Computed values

When Rh$_{2}$Al$_{2}$Ge [#164] is calculated with HSE06, the calculated E$_{g}$ is 0.00 eV.
We ran HSE06 on Ti$_{3}$Ru$_{4}$Al [#69] and found that its calculated E$_{g}$ is 0.00 eV.
When the (110) face of ScNi$_{5}$Al$_{4}$ [#123] (8.2 Å film) is calculated with SG4, the calculated E$_{g}$ is 0.00 eV.
When the (010) surface of Sc2Ga3AlN6 [Cmmm] (19.2 Å film) is calculated with sX-LDA, the calculated E$_{g}$ is 1.16 eV.
We ran HSEsol on Ir$_{2}$MnTe$_{6}$ [#12] and found that its calculated E$_{g}$ is 0.00 eV.
We ran HSE06 on the (001) face of FeAu$_{4}$ [#139] (9.9 Å film) and found that its calculated E$_{g}$ is 0.00 eV.
We ran HSE06 on the (010) face of Ba$_{2}$TiS$_{3}$Se [#71] (7.3 Å film) and found that its calculated E$_{g}$ is 0.78 eV.
We ran PBEsol on BeCdSe$_{2}$ [#26] and found that its calculated E$_{g}$ is 1.51 eV.
We ran r²SCAN+SOC on Ta$_{4}$GaTe$_{4}$S$_{4}$ [#216] and found that its calculated E$_{g}$ is 0.00 eV.
We ran HSE12s on MgLa$_{2}$P$_{2}$ [#127] and found that its calculated E$_{g}$ is 0.00 eV.
We ran HSE06 on the (11$\bar{2}$0) face of BaPdP [#194] (6.2 Å film) and found that its calculated E$_{g}$ is 0.00 eV.
When the (11$\bar{2}$0) face of FeCoPtNi [#160] (6.5 Å film) is calculated with HSE06, the calculated E$_{g}$ is 0.00 eV.